Calculated properties

PdTe (R3m), (11-20) slab, slab thickness = 5.5 Å
functional: DFT-PBEsol
work function: 4.85 eV

Mg6In2Ga (P-62m)
functional: DFT-r2SCAN
lattice constant a: 8.027 Å
lattice constant c: 3.495 Å

NbSe7TeW3 (P3m1), point defect V_W[0] (site 2 of 3), simulation box of 48 atoms
functional: DFT-HSE06
density of states within about 0.4 eV of the Fermi level: 0.242 states/eV per atom

ordered PbS0.25Se0.5Te0.25 (R3m)
functional: DSH+SOC
theoretical widest gap near the Fermi level: 0.209 eV
theoretical gap between filled and empty levels: 0.209 eV

InGaSSe (P2/m), (100) surface, 18.9 Å film
functional: DFT-PBEsol
surface energy: 0.43 J/m2

Na4O5U (I4/m), vanadium substituting for U, 1 of 4 replaced
functional: DFT-r2SCAN
net spin moment of the cell: 0.999 μB
largest spin moment on one atom: 0.245 μB

Pb6STe5 (P-3m1), (10-10) surface, 7.8 Å film
functional: DFT-r2SCAN
surface energy: 0.35 J/m2

PdPtSi2 (P21/m), at a (100) biaxial strain of -2%, indices referred to the ordered structure's axes
functional: DFT (LDA)
density of states within about 0.4 eV of the Fermi level: 0.246 states/eV per atom

CdMgTe6Zn4 (P1), point defect H_i[0], 36-atom simulation cell, with respect to the elemental phases
functional: r²SCAN+D3(BJ)-ATM
remark: doubtful: it includes the strain energy of another functional's geometry
formation energy: 2.14 eV

Sc2Te3 (C2/c)
functional: DFT-HSE06
shortest distance between two atoms: 2.887 Å

NNa12Np4O15 (Cmm2)
functional: DFT-PBEsol
largest spin moment on one atom: 1.623 μB

Al2B6Mg, (10-10)-cut slab, ~14 Å thick ({11-20} of the parent hexagonal lattice)
functional: DFT (LDA)
density of states within about 0.2 eV of the Fermi level: 0.155 states/eV per atom

In2NP (P3m1), point defect Sn_P (site 3 of 4), dopant: Sn, 25%
functional: r²SCAN+D3(BJ)-ATM
remark: doubtful
net spin moment of the cell: 0.176 μB
largest spin moment on one atom: 0.062 μB

Al5Pd (I4/mcm), point defect Zn_Pd, 1 of 8 replaced
functional: DFT-r2SCAN
density of states within about 0.4 eV of the Fermi level: 0.250 states/eV per atom

Mg3YNi8 (R3m), Cd substituting for Mg (next to 4 Mg and 12 Ni), 1 in 12
functional: DFT-PBEsol
density of states within about 0.4 eV of the Fermi level: 0.921 states/eV per atom

BiPt2Se3 (R-3m), point defect Sn_Bi, 1 of 4 replaced
functional: DFT-r2SCAN
density of states within about 0.4 eV of the Fermi level: 0.412 states/eV per atom

Al3Ca2Pt (R-3m), point defect C_i[0], 24-atom simulation cell, with respect to the elemental phases
functional: DFT-r2SCAN
formation energy: 2.19 eV

NbSe4Te4W3 (Pm), point defect V_Te[0] (site 2 of 4), 24-atom simulation cell, with respect to the elemental phases
functional: PET-MAD-S 1.6 (machine-learned potential)
remark: doubtful: it includes the strain energy of another functional's geometry
formation energy: 2.62 eV

Al4AsNP2 (Cm)
functional: DFT-HSE06
theoretical widest gap near the Fermi level: 0.952 eV
theoretical gap between filled and empty levels: 0.952 eV

NaRuBi2O6 (R3), neutral Bi vacancy (site 1 of 2), 30-atom cell
functional: SCAN
density of states within about 0.4 eV of the Fermi level: 0.491 states/eV per atom

O6SrTeZr (P312), point defect Zr_i[0], simulation box of 27 atoms
functional: rSCAN
theoretical widest gap near the Fermi level: 2.514 eV
theoretical gap between filled and empty levels: 2.514 eV

HfRuFeGa (F-43m)
functional: DFT-PBEsol
magnetic moment: 0.21 μB/atom

AsGa3In3NP4 (P1)
functional: PET-OMAD-S (machine-learned potential)
shear modulus (Hill average): 38.11 GPa
Young's modulus (Hill average): 97.92 GPa
highest zone-centre vibration of the computed cell: 526.5 cm⁻¹
energy of mixing from In6NP4As and Ga6NP4As in the R3 structure: -8.968 meV/atom
Poisson's ratio (Hill average): 0.285
Vickers hardness (empirical estimate): 5.754 GPa

CsKZnSn (Amm2), neutral Cs vacancy, 32-atom cell
functional: DFT-r2SCAN
mean outward shift of the defect site's first shell of neighbours: -0.118 Å
largest shift of a host atom: 0.499 Å